Task: estimate the PBE result for the TiVSi₄(001) surface (P2/c) (slab thickness = 8.7 Å).
Answer: calculated electronic band gap 0.00 eV

Task: estimate the optB86b-vdW result for InSe (Pnnm).
Answer: calculated electronic band gap 0.29 eV
Experimentally, InSe (phase not stated) has a band gap of 1.25 eV.